HfO2 [Pca21], La on Hf's site next to Si on Hf's site, charge 0, spin 1/2, about C1 symmetry, nucleus: O with 1 Si at 1.70 Å, 1 Hf at 2.23 Å and 1 La at 2.59 Å, 2.09 Å from the atom with the most spin by DFT-HSE06 (remark: a lower, rearranged state exists; the electron may be partly the host's own) => isotropic hyperfine parameter a for ¹⁷O -83.1 MHz, uniaxial hyperfine constant b of the oxygen-17 nucleus (A∥ = a + 2b) -50.9 MHz, nuclear quadrupole coupling constant of ¹⁷O 6.29 MHz, EFG asymmetry parameter η 0.04, spin density integrated over the atom's Voronoi cell 0.302 electrons, local s-channel spin population (PAW-sphere projection) 0.012 electrons
adsorbate-free Y2O3(111) (bixbyite), reaction Y* + 3 HCl(g) + en(g) → Y vacancy holding 3 H + YCl3(en)(g) (en = ethylenediamine) at a top Y atom (originally bonded to 5 O), 1.94 nm² supercell by RPBE//r²SCAN+rVV10 (remark: not checked against measurements) => ΔE_rxn per atom removed (overall reaction) -2.48 eV
a-In–Ga–Zn–O with cation ratio In:Ga:Zn = 4:1:1, hydroxyl's O at interstitial H (charge -1; with two electrons trapped on metals) by r²SCAN ΔSCF (remark: a learned potential made the glass; some sites may ionize in a larger cell; some sites aren't minima in HSE06; most sites include a lasting rearrangement of the glass; most sites are probably less stable than at charge +1) => 1σ width of the O 1s core-level shift (CLS) distribution for 30 sites 0.54 eV
surface-hydroxylated m-ZrO2(-111) (4.5 OH_br/nm²), surface Zr atom (bonded to 6 O, and to S of the adsorbate; 1.3 Å below the adsorbate-free surface's top heavy atom) beside intact adsorbed BuSH, coverage 0.75 × 10¹⁴ cm⁻² by r²SCAN on r²SCAN+rVV10 geometries (remark: at best metastable, as a reacted form is lower; a bond of the surface opens) => ground-state partial charge on Zr from Bader analysis 2.63 e, Zr Bader charge (core-hole state, incl. hole charge) 2.64 e
gaseous PdOCl, name: chlorooxopalladium by binary-encounter-Bethe (BEB) theory on G0W0 levels//ωB97X-D3(BJ) (remark: not checked against measurements) => total cross section for ionization by electron impact at 12 eV 0.262 Å², total cross section for ionization by electron impact at 15 eV 1.52 Å², total cross section for ionization by electron impact at 20 eV 3.83 Å², total cross section for ionization by electron impact at 30 eV 6.96 Å², total cross section for ionization by electron impact at 50 eV 9.60 Å², total cross section for ionization by electron impact at 70 eV 10.3 Å²
α-cristobalite SiO2(101) with 4.9 single silanols per nm², reaction O-SiH(NMe2)2* + H2O → O-Si(NMe2)2(OH)* + H2 (co-reactant's ligand exchange; following O-H* + SiH(NMe2)3 → O-SiH(NMe2)2* + HNMe2; the grafted Si is bonded to one O of the surface), 1.63 nm² cell by HSE06-D3(BJ)//r²SCAN+rVV10 (remark: not checked against measurements) => reactant E_ad (negative for exothermic adsorption) -0.68 eV, energy of the separated products relative to the separated reactants -0.99 eV, reaction energy from separated reactants to separated products at the most favorable site found -1.13 eV, E(adsorbed products before desorption) − E(separated reactants) -0.58 eV
the gas-phase dissociative ionization e⁻ + YCl3(PMe3) → YCl2(PMe3)⁺ + Cl + 2 e⁻ by PBE0-D3(BJ)//ωB97X-D3(BJ) (remark: not checked against measurements) => 0 K thermochemical threshold energy 10.88 eV
rutile TiO2 [P42/mnm], Hg on Ti's site, charge -1, spin 1/2, about Ci symmetry, nucleus: O with 2 Ti at 1.89 to 1.90 Å and 1 Hg at 2.11 Å, 2.11 Å from the atom with the most spin, mean of 2 alike by DFT-HSE06 (remark: this charge is never the stable one) => isotropic hyperfine parameter a for ¹⁷O -43.3 MHz, uniaxial hyperfine constant b of the oxygen-17 nucleus (A∥ = a + 2b) -13.8 MHz, nuclear quadrupole coupling constant of ¹⁷O -4.65 MHz, EFG asymmetry parameter η 0.42, spin density integrated over the atom's Voronoi cell 0.085 electrons, local s-channel spin population (PAW-sphere projection) 0.006 electrons
Nb(110) with 7.3 F per nm² on its terrace, etch step *NbOF + *F → NbOF2(g) (the Nb is an adatom, and takes F from the terrace), 1.23 nm² cell by r²SCAN+rVV10 (remark: not checked against measurements; a higher saddle may lie on the way; a structure isn't fully relaxed; its electronic state is in doubt) => kinetic barrier 0.59 eV, activation energy of the reverse reaction, measured from the adsorbed products 0.23 eV
4H-silicon carbide [P63mc], vanadium dopant on a silicon site adjacent to a vacant silicon site, hexagonal and quasi-cubic Si sites, net spin 0 μB at charge +1 and 1 μB at charge 0, metastable configuration at charge +1 by HISS (remark: the same atoms are lower as another defect; the spin is unsure; may be a broken-symmetry spin state; a lower electronic state was found; such values missed their lab check) => free-to-bound emission linewidth at 0 K (electron capture in charge state +1) 0.41 eV
Co (cobalt) [Fm-3m], O atom adsorption on the (111) surface, unreconstructed stepped (332) surface with 11.3 Å wide terraces separated by close-packed, {111}-microfaceted B steps, one O every 7.3 Å along the step direction by DFT-PBEsol (remark: the same calculation in r2SCAN+rVV10 missed its lab check) => energetic preference for the best step site over the best terrace site (positive for accumulation at steps) 0.23 eV, shift in step-edge energy per unit length for terrace-to-step transfer of oxygen -31 meV/Å, log₁₀(θ_step/θ_terrace) for the most favorable step and terrace sites in the dilute Boltzmann limit at 25 °C 3.8, log₁₀(θ_step/θ_terrace) for the most favorable step and terrace sites in the dilute Boltzmann limit at 200 °C 2.4, log₁₀(θ_step/θ_terrace) for the most favorable step and terrace sites in the dilute Boltzmann limit at 400 °C 1.7
a-In–Ga–Zn–O with cation ratio In:Ga:Zn = 2:1:2, Ga atom (bonded to 5 O; 3.86 Å from the defect) at interstitial H (charge -1; as a hydroxyl; nearest metals In at 2.6 Å, In at 2.6 Å, Zn at 2.8 Å, In at 2.9 Å and Zn at 3.1 Å) by DFT-r2SCAN (remark: not checked against measurements; a learned potential made the glass; it may ionize in a larger cell; metals trap two of the electrons, and in HSE06 such forms are almost never as stable as charge +1; without the cell's charged background, about 0.2 eV higher per unit of positive charge; with the core hole its sign may differ) => Ga 1s binding energy shift in the initial-state approximation, relative to the Ga mean in the pristine film 0.21 eV, change in the atom's initial-state Ga 1s binding energy on introducing the defect -0.04 eV
Ga3AlP4 [P-43m], Sr on Ga's site, an ordered alloy by DD-RSH-CAM (remark: this method missed its lab check) => lower end of the stable charge-state range -1 e
the reaction CHCHCCHO* → CHCHCCO* + H* on Ir(100) by r²SCAN+rVV10//rev-vdW-DF2 (remark: not checked against measurements) => reaction energy with each species adsorbed separately 0.16 eV
In-Ga-O in the amorphous phase (In:Ga at. ratio 2:1), Ga atom (bonded to 4 O at 1.84 to 1.91 Å), quenched structure 8, no defects by r²SCAN with semicore states (remark: such values missed their lab check; a learned potential made the glass) => ⁷¹Ga quadrupole coupling C_Q (eQV_zz/h) 13.0 MHz
NbAl3 (niobium trialuminide) [I4/mmm], tI8 D0₂₂, shear loading on (010) toward [100], all other stresses relaxed by DFT-r2SCAN (remark: not checked against measurements) => engineering shear strain γ at the ideal shear strength 26.3 %
short-circuited Al(001)/PbTiO3(001)/Al(001) capacitor with a tetragonal P4mm film, 16 cation planes thick, TiO2 bottom and PbO top terminations, fcc Al coherently strained to the film, atomically sharp monodomain model, upward polarization (toward the top interface) by RPBE on r²SCAN+rVV10 geometries (remark: the same calculation in HSE06 missed its lab check; carriers spilled into the film in r2SCAN+rVV10, so barriers and fields reflect a pinned band edge, not the interface) => electron barrier height for polarization directed away from the interface -0.17 eV, electron SBH at the interface on the head side of the polarization vector 0.26 eV, hole barrier height for polarization directed away from the interface 1.97 eV, p-type Schottky barrier with polarisation pointing towards the interface 1.54 eV
bare a-Al2O3, etch step CF4(g) → CF3 (on 1 Al and 1 O) + F (on 1 Al) (CF4 breaking its C-F bond), cell area 1.11 nm² by r²SCAN+rVV10 (remark: one patch of a glass that a learned potential made; charges from the smooth valence density) => Bader charge on the reacting O in the TS -1.45 e, Bader charge on the reacting Al in the TS 2.49 e, Bader charge on the reacting C in the TS 2.42 e, Bader charge on the reacting F in the TS -0.72 e
I-covered Ru(10-10) at a coverage of 4.4 I atoms/nm², starting from the clean surface, removal of one surface atom as RuI4(g), 0.92 nm² supercell by RPBE//r²SCAN+rVV10 (remark: not checked against measurements; an upper bound; r2SCAN+rVV10's magnetism here may be an artefact) => ΔE_removal at the most favorable site found, with any ligands drawn from the surface 8.86 eV
one Al adatom at the A step of Ag(111), the step with a square microfacet by transition-state theory on RPBE with r²SCAN+rVV10's prefactor (remark: the same calculation in r2SCAN+rVV10 missed its lab check on barriers; the adatom is metastable, as it's lower once it enters or rearranges the surface) => Γ_hop per path for step descent at 25 °C 1e+07 s⁻¹, Γ_hop per path for step descent at 100 °C 1.3e+08 s⁻¹, Γ_hop per path for step descent at 250 °C 2.4e+09 s⁻¹, Γ_hop per path for step descent at 400 °C 1.2e+10 s⁻¹
H-terminated Ge(110) (one H per surface Ge atom), etch step (*Ge)(*GeH)2GeH + N2O(g) → (*Ge)(*GeH)GeH-O-*GeH + N2(g) (N2O inserting O into the Ge-Ge chain bond), cell area 1.36 nm² by r²SCAN+rVV10 (remark: not checked against measurements) => initial-state adsorption energy E_ad (negative for binding) -0.15 eV, energy of the separated products relative to the separated reactants -2.31 eV
gas-phase protolysis Ni(CH2CHCH2)Cp + PH3 → Ni(PH2)Cp + CH3CHCH2 by transition-state theory with Eckart tunneling on PBE0-D3(BJ)//ωB97X-D3(BJ) (remark: the same calculation in ωB97M-V missed its lab check on rates; needs a change of spin, so may be far slower) => log10 of the high-pressure rate constant k_∞ (cm³ molecule⁻¹ s⁻¹) on the singlet potential energy surface at T = 100 °C -20.6, log10 of the high-pressure rate constant k_∞ (cm³ molecule⁻¹ s⁻¹) on the singlet potential energy surface at T = 200 °C -19.2, log10 of the high-pressure rate constant k_∞ (cm³ molecule⁻¹ s⁻¹) on the singlet potential energy surface at T = 300 °C -18.2, log10 of the high-pressure rate constant k_∞ (cm³ molecule⁻¹ s⁻¹) on the singlet potential energy surface at T = 400 °C -17.5
monoclinic gallium(III) oxide, osmium dopant on a gallium site (OsGa), charge +1, spin 1, on the Ga site with 6 O at a mean 2.00 Å, about Cs symmetry, nucleus: Ga with 4 O at 1.82 to 1.88 Å, 3.38 Å from the atom with the most spin, mean of 2 alike by PBEsol on HSE06 geometries (remark: the sign means little, as η is near 1) => e²qQ/h for ⁶⁹Ga -22.2 MHz
TS for the homogeneous vapor-phase exchange of ligands that converts GeH3CH3 and Al(CH3)3 into GeH2(CH3)2 and AlH(CH3)2, on the singlet potential energy surface by ωB97X-D3(BJ) => length of the developing aluminum–hydrogen bond 1.66 Å, Mayer bond order of the forming Al-H bond 0.49
a-Al2O3 on a-InGaZnO4, O vacancy with added H (charge +3; 0.4 Å into the amorphous InGaZnO4 from the interface; nearest its centre are H at 0.0 Å, O at 1.0 Å and O at 2.3 Å) in a stack by PBEsol on HSE06 geometries (remark: atoms' shifts narrowly missed their lab check; one small model of the interface; includes a wider rearrangement of the stack; an unsure alignment; atoms move off their sites; the passivant doesn't stay bonded at the defect) => defect-induced ΔE_B(O 1s) (initial state, one atom 3.2 Å from the defect center, lower of 2 distinct values there) -0.20 eV, defect-induced ΔE_B(O 1s) (initial state, one atom 3.2 Å from the defect center, higher of 2 distinct values there) 1.08 eV, change in initial-state Al 2p binding energy caused by the defect at one atom 3.2 Å from its centre 1.47 eV, change in initial-state Ga 2p binding energy caused by the defect at one atom 3.4 Å from its centre 0.79 eV
product complex of the gas-phase protolysis Rh(cod)Cp + PH3 → Rh(PH2)(cod) + CpH, singlet; cod: 1,5-cyclooctadiene by ωB97X-D3(BJ) => distance between the H and C atoms that become bonded in the reaction 1.10 Å, Mayer bond order of the H–C bond formed in the reaction 0.95
intermediate in the aqueous cleavage of the Sn-O bond of Sn(CH3)2(OH)-OSn(OH)2CH3 (a cluster model of a tin-oxo resist) by HF with H3O⁺, 3 further explicit waters, etchant at 1 mol/L, its parts already together, a path on which the metal first binds the new group; at this point: with the bond whole and a new group other than water on the metal by ωB97M-V/SMD//B3LYP-D4 => Wiberg bond index of the Sn–O bond to the leaving group 0.47, net atomic charge of the tin centre from intrinsic atomic orbitals 1.78 e, IAO partial charge of the leaving oxygen atom -0.85 e, Sn-F Wiberg bond order (new bond) 0.38
alpha-quartz germania [P3121], aluminum-yttrium pair (AlGe–YGe), q = 0 by DFT-r2SCAN (remark: such values missed their lab check) => O 1s initial-state CLS (binding-energy scale, perfect-crystal reference) of one atom at a distance of 0.9 Å from the defect centre 1.70 eV, O 1s initial-state CLS (binding-energy scale, perfect-crystal reference) of one atom at a distance of 1.2 Å from the defect centre 1.15 eV, O 1s initial-state CLS (binding-energy scale, perfect-crystal reference) of one atom at a distance of 2.2 Å from the defect centre -1.48 eV, Ge 2p initial-state CLS (binding-energy scale, perfect-crystal reference) of one atom at a distance of 2.7 Å from the defect centre 0.38 eV, O 1s initial-state CLS (binding-energy scale, perfect-crystal reference) of one atom at a distance of 2.8 Å from the defect centre -1.47 eV, O 1s initial-state CLS (binding-energy scale, perfect-crystal reference) of one atom at a distance of 3.0 Å from the defect centre -0.17 eV
gas-phase ligand exchange Rh(Me-amd)(CO)2 + GeH4 → RhH(CO)2 + GeH3N(C(CH3)(NCH3))(CH3), Me-amd: N,N'-dimethylacetamidinate by PBE0-D3(BJ)//ωB97X-D3(BJ) (remark: not checked against measurements) => enthalpy of reaction at 298 K 124.7 kJ/mol
Si (silicon) [Fd-3m], Zr interstitial at the 90° Shockley partial dislocation, Burgers vector 1/6⟨112⟩, line along ⟨110⟩, glide plane (111), core structure: glide set, with the single-period reconstruction, one defect per 15.4 Å of line by DFT-r2SCAN => nearest-neighbor distance of Zr at the dislocation core, charge state +1 2.46 Å, net atomic charge of Zr at the dislocation core from Löwdin population analysis, charge state +1 0.39 e, m_Hirshfeld(Zr) at the dislocation core, q = +1 0.24 Bohr magnetons, distance of the lowest-energy site from the dislocation core centre, charge state +1 1.3 Å, ΔV/V (Voronoi) of its most favorable site in the clean core (q = +1) 1.8 %
GaN (gallium(III) nitride), gold interstitial (Au_i), charge +2, spin 1/2, about Cs symmetry, nucleus: N with 2 Ga at 1.89 Å and 1 Au at 1.90 Å, with the most spin by DFT-HSE06 => ¹⁴N isotropic hyperfine coupling constant 28.5 MHz, ¹⁴N anisotropic hyperfine constant b (A∥ = a + 2b) 35.7 MHz, ¹⁴N nuclear quadrupole coupling constant 3.71 MHz, EFG asymmetry parameter η 0.48, spin density integrated over the atom's Voronoi cell 0.736 electrons, local s-channel spin population (PAW-sphere projection) 0.019 electrons
a-In–Ga–Zn–O with cation ratio In:Ga:Zn = 1:2:1, O atom (bonded to 1 In and 2 Ga; 3.86 Å from the defect) at interstitial H (charge -1; as H on metal; nearest metals In at 1.7 Å, Ga at 2.5 Å, Ga at 3.1 Å, Ga at 3.1 Å and In at 3.2 Å) by DFT-r2SCAN (remark: such values missed their lab check; a learned potential made the glass; usually not the lowest form at this charge) => ¹⁷O C_Q 5.82 MHz, EFG asymmetry parameter η 0.16